Crystal	Space group	Method	Bulk modulus [GPa]
TiWRuAg	P4mm	PET-OMat-S (machine-learned potential)	147